compound & symmetry & functional & 3p orbital population per Al atom (occupied states) & centre of gravity of the occupied Al 3p states with respect to the Fermi energy [eV] \\
\hline
La2CuAl7 & P4mm & r2SCAN & 2.1 & -3.33 \\